Calculated properties

formula & symmetry & system & functional & result \\
\hline
LaSb & P-6m2 & - & Boltzmann transport with scattering in proportion to the density of states (r²SCAN's bands fitted to HSE06's, with spin-orbit coupling) & Seebeck coefficient S at 600 K and zero doping for a scattering rate proportional to the density of states 75 μV/K; thermoelectric power for 10²⁰ electrons/cm³ at 600 K assuming a relaxation time inversely proportional to the density of states 7 μV/K; Seebeck coefficient at 600 K and a hole concentration of 10²⁰ cm⁻³ (scattering rate proportional to the DOS) 45 μV/K \\
RuAl$_2$ & I4/mmm & - & Boltzmann transport with scattering in proportion to the density of states (r²SCAN's bands fitted to HSE06's, with spin-orbit coupling) & Seebeck coefficient S at 600 K and zero doping for a scattering rate proportional to the density of states 415 μV/K; thermoelectric power for 10²⁰ electrons/cm³ at 600 K assuming a relaxation time inversely proportional to the density of states -244 μV/K; Seebeck coefficient at 600 K and a hole concentration of 10²⁰ cm⁻³ (scattering rate proportional to the DOS) 87 μV/K \\
Au$_2$SbAsTe$_2$ & P2$_1$/c & temperature: 600, bands: hse06 & Boltzmann transport with scattering in proportion to the density of states (r²SCAN's bands fitted to HSE06's, with spin-orbit coupling) & Seebeck coefficient S at 600 K and zero doping for a scattering rate proportional to the density of states -281 μV/K \\
Sc$_2$WB$_6$ & R$\bar{3}$m & temperature: 600, bands: hse06 & Boltzmann transport with scattering in proportion to the density of states (r²SCAN's bands fitted to HSE06's, with spin-orbit coupling) & Seebeck coefficient S at 600 K and zero doping for a scattering rate proportional to the density of states -33 μV/K \\
Ba3MgTe2S3 & P63/m & temperature: 600, bands: hse06 & Boltzmann transport with scattering in proportion to the density of states (r²SCAN's bands fitted to HSE06's, with spin-orbit coupling) & Seebeck coefficient S at 600 K and zero doping for a scattering rate proportional to the density of states -586 μV/K \\
NaInBiSb$_3$ & Pnma & temperature: 600, bands: hse06 & Boltzmann transport with scattering in proportion to the density of states (r²SCAN's bands fitted to HSE06's, with spin-orbit coupling) & Seebeck coefficient S at 600 K and zero doping for a scattering rate proportional to the density of states -291 μV/K \\